Calculations on rhombohedral Sr₂SeSO₂ (space group R3m, rhombohedral) with PW91 (remark: doubtful: it includes the strain energy of another functional's geometry) yield a formation energy of -1.72 eV/atom.
With r2SCAN, we obtain for trigonal Sn₂SeTe₃ (space group P3m1, trigonal) a density of states within about 0.2 eV of the Fermi level of 0.500 states/eV per atom.
Calculations on Mn5Rh8C4 (space group Amm2) with PBE yield a lattice constant a of 2.821 Å, a lattice constant b of 17.82 Å and a lattice constant c of 8.342 Å.
With PET-OMAD-S (machine-learned potential), we obtain for trigonal Sn₄Ge₇Si (space group P3m1, trigonal) an elastic constant C44 of 22.87 GPa, a Poisson's ratio (Hill average) of 0.281, a Vickers hardness (empirical estimate) of 4.137 GPa, a longitudinal speed of sound in a polycrystal of 4.117 km/s, a transverse speed of sound in a polycrystal of 2.271 km/s and an elastic Debye temperature of 253.2 K.
With PET-MAD-S 1.6+D3(BJ) (machine-learned potential), we obtain for orthorhombic BaSrHfTiO₆ (space group Pmmm, orthorhombic) (-0.5% biaxial strain in the (001) plane) a volume of 13.1 Å³/atom.
With PET-OMat-S+D3(BJ) (machine-learned potential), we obtain for monoclinic Ga₅Al₃As₂Sb₆ (space group Pm, monoclinic) (remark: without LO-TO splitting) a highest zone-center phonon of 347 cm-1.
With GLLB-SC, we obtain for a sheet of CdSn3O4 (+2% uniaxial strain in its plane, at right angles to a shortest lattice vector, other dimensions held) a theoretical smallest direct gap of 3.603 eV.
Calculations on monoclinic Mg₇ZnO₈ (space group P2/m, monoclinic) (at 1.5 GPa) with PBE+D3(BJ) yield a hole mass (harmonic mean over directions) of 2.422 m_e.
Calculations on rutile GeO2 (space group P42/mnm) with HSE06@PBE yield a theoretical band gap of 3.43 eV. Measurements on it find a band gap of 4.68 eV (rutile).
With LDA, we obtain for monoclinic ScAlN₂ (space group Cm, monoclinic) a mean distance from the Al site to its 4 nearest neighbours of 1.987 Å.
Calculations on tetragonal SrPd₂As₂ (space group P4/mmm, tetragonal) with LDA yield a density of states within about 0.2 eV of the Fermi level of 0.426 states/eV per atom.
With LDA, we obtain for monoclinic TiNbMo₂ (space group C2/m, monoclinic) a density of states within about 0.2 eV of the Fermi level of 1.062 states/eV per atom, a mean Fermi velocity of 4.794 10⁵ m/s, a shear modulus (Hill average) of 63.90 GPa, a Young's modulus (Hill average) of 174.9 GPa, a Poisson's ratio (Hill average) of 0.368 and a longitudinal speed of sound in a polycrystal of 5.892 km/s.